We ran r2SCAN0 on ScGeTe4 (space group Cmc2_1) and found that its volume is 31 Å³/atom.